{"formula": "a-SiCN:H with 39 at.% H (modeled as Si36N22C28H54)", "case": "one NO molecule, at the bottleneck of one simulation cell, centered 2.06 Å from the nearest atom of the unperturbed glass, shortest guest–host contact N···H 2.21 Å", "xc": "r2SCAN+rVV10", "remark": "the glass is a bond-switching model; the search can miss sites where the gas takes an electron or reacts; the barrier is only a lower bound for its path; the top is approximate, as no saddle converged", "jump distance [Å]": 2.6, "max net atomic shift over the hop (glass atoms only) [Å]": 0.7, "barrier height of that single hop above the higher of its two minima, at coarser numerical settings [eV]": 0.01, "ETS − E(deeper site) for that single hop at coarser settings [eV]": 0.25}
{"formula": "Ru", "sg": "P63/mmc", "case": "free-standing 0.95 nm thick (11-20) film, 7 atomic layers", "xc": "r2SCAN", "remark": "magnetic here, unlike the bulk, perhaps spuriously; functionals differ widely on its moments", "g(EF), electronic density of states per atom at the Fermi level [states/(eV atom)]": 1.13}
{"formula": "WF5 adsorbed on Si-terminated tetragonal WSi2(112)", "xc": "detailed balance with unit sticking on rev-vdW-DF2", "remark": "this method missed its lab check on binding energies; some starts fell apart, so it may be short-lived", "base-10 logarithm of the desorption rate constant in s⁻¹ at 200 °C": -6.4, "base-10 logarithm of the desorption rate constant in s⁻¹ at 300 °C": -2.1, "base-10 logarithm of the desorption rate constant in s⁻¹ at 400 °C": 0.9}
{"formula": "Co", "sg": "Fm-3m", "case": "free-standing 0.56 nm diameter [111] nanowire, 14 atoms per repeat", "xc": "PBEsol", "remark": "a lower magnetic state may have been missed", "maximum magnetic moment per atomic site [μ_B]": 1.88, "algebraically smallest magnetic moment on any atom (largest moment defined as positive) [μ_B]": 1.62, "net magnetic moment per 14-atom cell (sum of atomic moments) [μ_B]": 24.70}